When In₃BiSSeTe₄ (Cm) is calculated with rVV10, the formation enthalpy is -0.30 eV/atom. When VWIr₂ (Imma) is calculated with DFT (r2SCAN), the formation enthalpy is -0.36 eV/atom. We ran DFT-LDA on Ba3Au4Cu2 (C2/m) (remark: doubtful: it includes the strain energy of another functional's geometry) and found that its formation enthalpy is -0.43 eV/atom. When ordered Ta₁.₅Nb₁.₅Pt (R32) is calculated with vdW-DF-C09 (remark: doubtful: it includes the strain energy of another functional's geometry), the formation enthalpy is -0.41 eV/atom. We ran DFT (r2SCAN) on Zr₂MnCu (P4/mmm) and found that its formation enthalpy is -0.04 eV/atom. When Pd₇BiTe₂ (I4/mmm) is calculated with hybrid DFT (HSE06) (remark: doubtful: it includes the strain energy of another functional's geometry), the formation enthalpy is -0.45 eV/atom. We ran DFT-LDA on TaZn₂Al₅ (C2/m) (remark: doubtful: it includes the strain energy of another functional's geometry) and found that its formation enthalpy is -0.06 eV/atom. We ran r2SCAN+rVV10 on In5N2As2Sb (Cm) and found that its formation enthalpy is -0.06 eV/atom. When Na₂SrO₂ (P-3m1) is calculated with hybrid DFT (HSE06), the formation enthalpy is -1.81 eV/atom. We ran r2SCAN+D3(BJ) on SrSnO₂ (Pmmn) and found that its formation enthalpy is -2.21 eV/atom. When Hf₂NbB₆ (P6/mmm) is calculated with RPA@r2SCAN, the formation enthalpy is -0.92 eV/atom. When Mg₄HgPbSe₄Te₂ (Cm) is calculated with DFT (r2SCAN), the formation enthalpy is -0.99 eV/atom.